Computed values

Formula; Case; Functional; Remark; Energy barrier to polarisation reversal, ΔEb [meV per formula unit]; Energy difference between the reversed and initial states at fixed dopant positions [meV per formula unit]; Spontaneous polarisation along c, taken as half the switched charge [μC/cm²]
HfO2 (polar orthorhombic Pca2₁) doped with Mg on 3.12% of the cation sublattice and charge-balanced by vacancies on 1.56% of O sites; (001) film, 0% biaxial strain, Hf31MgO63 SQS cell, homogeneous polarization switching via the tetragonal phase; r2SCAN+rVV10; "not checked against measurements; the tetragonal structure is distorted"; 70.6; 9.4; 50.2
polar orthorhombic (Pca21) Hf0.5Zr0.5O2 with Gd on 6.25% of the cation sites and compensating vacancies on 1.56% of the O sites; (001) film at -3% biaxial strain, one quasi-random Hf15Zr15Gd2O63 cell, uniform polarization reversal with oxygen crossing the cation planes, through Pbcm; DFT-PBEsol; not checked against measurements; 109.6; 2.2; 65.3